DFT results

When orthorhombic PtRhO4 (space group Pmmm, No. 47) (under biaxial strain of -1.2% in the (001) plane) is calculated with DFT (PBE), the DOS within ~0.4 eV of E_F is 0.546 states/eV per atom, the strain energy is 5.685 meV per atom and the average of the two in-plane principal stresses (tension taken as positive) is -6.939 GPa. We ran MACE-MPA-0 (machine-learned potential) on trigonal HgCdAsCl (space group P3m1, No. 156) (remark: without LO-TO splitting) and found that its top zone-centre optical mode is 195 cm⁻¹. We ran DFT (PBEsol) on monoclinic CrWB8 (space group C2/m, No. 12) and found that its formation energy from the elements is -0.23 eV/atom. When monoclinic CSnO4 (space group C2, No. 5) is calculated with DFT (PBEsol), the formation energy from the elements is -1.13 eV/atom.